{"compound": "Si3CGe2", "space_group": "Imm2", "system": "under biaxial strain of +4.5% in the (001) plane", "method": "PBE+SOC", "average DOS within approximately ±0.2 eV of the Fermi level [states/eV per atom]": 0.080}
{"compound": "CuAg7O4", "space_group": "R-3m", "system": "under biaxial strain of +2% in the (10-10) plane", "method": "CHGNet 0.3.0 (machine-learned potential)", "E_strain [meV/atom]": 0.960, "avg. in-plane stress (+ = tension) [GPa]": 0.424}
{"compound": "Ba2PbO4", "space_group": "I4/mmm", "system": "fixed Ba2SnO4 cell", "method": "DFT (PBE)", "elastic stiffness constant C33 [GPa]": 211.2, "elastic stiffness constant C44 [GPa]": 40.47, "ν_H": 0.312, "isotropic aggregate V_P [km/s]": 5.021, "aggregate shear-wave velocity V_S [km/s]": 2.623, "Debye temperature Θ_D from the average sound velocity [K]": 338.9}
{"compound": "wurtzite CuI", "space_group": "P63mc", "system": "+2% uniaxial strain along [0001]", "method": "DFT (PBE)", "remark": "doubtful", "ε(0)": 7.8, "expt.": "unstrained CuI (phase not stated): static permittivity = 6.5 (4 K)"}
{"compound": "Mo3ReS8", "space_group": "Pmm2", "method": "GFN1-xTB (tight binding)", "remark": "doubtful: it relaxed to a cell whose proportions differ from the given one's by over 8%", "volume per atom [Å³/atom]": 17.7}
{"compound": "TaNb5N6", "space_group": "P3m1", "method": "MACE-MPA-0 (machine-learned potential)", "enthalpy of formation [eV/atom]": -0.78}
{"compound": "GeSi3O8", "space_group": "P-4", "system": "under biaxial strain of +0.8% in the (001) plane", "method": "rigid-ion Morse (force field)", "remark": "doubtful", "E_strain [meV/atom]": 0.891, "avg. in-plane stress (+ = tension) [GPa]": 0.956}
{"compound": "PtAgCuAl", "space_group": "Pmmm", "method": "DFT (PBEsol)", "enthalpy of formation [eV/atom]": -0.38}
{"compound": "beta-Sn3N4", "space_group": "P63/m", "method": "MS2", "electron effective mass [m0]": 0.08}
{"compound": "Zn5S4Se", "space_group": "Cm", "method": "DFT (PBEsol)", "electron effective mass [m0]": 0.15}
{"compound": "LiAgH2O2", "space_group": "Pma2", "method": "HSE06 hybrid DFT", "computed bandgap energy [eV]": 3.07}
{"compound": "Hf2CoNi3Si4", "space_group": "C222", "system": "under biaxial strain of -1.5% in the (100) plane", "method": "DFT (PBE)", "unit-cell parameter a [Å]": 5.365, "lattice parameter b [Å]": 9.557, "lattice parameter c [Å]": 5.211, "density [g cm⁻³]": 8.754, "mean distance to the closest neighbouring atom [Å]": 2.362, "distance from nickel to the closest atom in its first coordination shell [Å]": 2.245}
{"compound": "RbMo2O6", "space_group": "Fd-3m", "method": "DFT-LDA", "total magnetic moment per atom [μB per atom]": 0.09}
{"compound": "NaYSn2O6", "space_group": "P4/mmm", "method": "SevenNet-l3i5 (machine-learned potential)", "enthalpy of formation [eV/atom]": -1.98}
{"compound": "NbZrCrN3", "space_group": "I4mm", "method": "WC", "remark": "not the ground state", "average DOS within approximately ±0.2 eV of the Fermi level [states/eV per atom]": 0.362, "spin polarization P close to the Fermi level [%]": -2.52, "largest local spin magnetic moment μ_spin [Bohr magnetons]": 2.656}
{"compound": "Ge2BiIn3Te8", "space_group": "Pm", "method": "DFT (PBEsol)", "average DOS within approximately ±0.4 eV of the Fermi level [states/eV per atom]": 0.540}